MoSeTe (space group R3m), sheet, 2 layers
functional: PBE+D3(BJ)
average nearest-neighbour interatomic distance: 2.595 angstrom
thickness t measured between outermost atomic centres: 10.05 angstrom
average layer spacing d_avg: 6.563 angstrom

TaNb₂N₃ (0 1 0) surface (space group Amm2, No. 38), 8.9 Å slab
functional: rev-vdW-DF2
remark: doubtful: it includes the strain energy of another functional's geometry
surface energy γ: 3.41 J/m^2

orthorhombic MgSiN₂, Sb_Si, Sb doping level: 25%
functional: r2SCAN
lattice parameter a: 5.506 angstrom
cell parameter along the b axis: 6.616 angstrom
unit cell dimension c: 5.064 angstrom
mean dopant–neighbour distance over the 4 closest atoms: 2.106 angstrom
relative variation of the volume per atom: 8.992 %

ordered Ge₁.₅Si₁.₅N₄ (space group R3, No. 146)
functional: PBE
calculated max. energy gap near EF: 2.964 eV
calculated highest occupied to lowest unoccupied eigenvalue gap: 2.964 eV

CoCu₃ (space group Pm3̄m, No. 221)
functional: PBEsol
remark: doubtful: it includes the strain energy of another functional's geometry
mixing enthalpy (reference states: Cu and Co, both in space group Fm3̄m): 189.1 meV/atom

cuprostibite (Cu₂Sb), Pb_Sb, 1-in-8 replacement
functional: LDA
DOS within ~0.4 eV of EF: 0.300 states/eV per atom

HfTa₂Si₆ (0 0 1) surface (space group C222, No. 21), 6.6 Å slab
functional: LDA
DOS within ~0.2 eV of EF: 0.879 states/eV per atom

Au, (111) film, about 7 Å thick
functional: PBEsol
calculated electronic band gap: 0.00 eV

ordered AlP₀.₅As₀.₅ (space group Pmc2₁, No. 26)
functional: PBEsol
lattice parameter a: 3.935 angstrom
cell parameter along the b axis: 6.813 angstrom
unit cell dimension c: 6.460 angstrom
density: 3.066 g/cm³
average nearest-neighbour interatomic distance: 2.391 angstrom
mean bond length at the Al site for 4-fold coordination: 2.414 angstrom

GaAlN2, (11-20) film, about 8 Å thick, with In for the outermost Al
functional: LDA
ionization potential: 5.84 eV

BiSb₃Te₆, sheet
functional: HSE06
calculated max. energy gap near EF: 1.080 eV
calculated highest occupied to lowest unoccupied eigenvalue gap: 1.080 eV

AuCuSn₈ (0 1 0) surface (space group C222, No. 21), 17.4 Å slab
functional: PBEsol
surface energy γ: 0.45 J/m^2

ordered Sc₀.₅Al₀.₅N (space group P4/mmm, No. 123)
functional: HSE06
calculated direct band gap: 1.832 eV

α-GeTe (112̄0) surface (space group R3m, No. 160), 8.4 Å slab
functional: PBEsol
ionization potential: 4.80 eV

ScInO₃ (112̄0) surface (space group R3c, No. 161), 8.1 Å slab
functional: PBEsol
average nearest-neighbour interatomic distance: 2.042 angstrom
film thickness measured between the outermost atomic centers: 7.303 angstrom
minimum atomic pair distance r_min: 1.908 angstrom

ordered Sc₀.₇₅In₀.₂₅N (space group P2₁/m, No. 11)
functional: PET-OMat-S (machine-learned potential)
formation energy from the elements: -1.39 eV/atom